Computed values

At the r2SCAN + T-matrix and Boltzmann transport level, a Gd-on-Si substitution (Gd_Si) in 4H-SiC [P6_3mc] (4H, Si(k) site, q = -1, free-carrier scattering neglected, directionally averaged) (remark: this method missed its lab check on dopants that give free carriers; the defect's scattering is probably a little low) shows a κph (T = 300 K, n_def = 1 × 10¹⁷ cm⁻³) of 425 W m-1 K-1, a phonon thermal conductivity at 300 K and a defect density of 1 × 10¹⁸ cm⁻³ of 399 W m-1 K-1, a lattice thermal conductivity at 300 K for a defect concentration of 1 × 10¹⁹ cm⁻³ of 298 W m-1 K-1 and a lattice thermal conductivity κL (300 K, 1e20 defects/cm³) of 132 W m-1 K-1.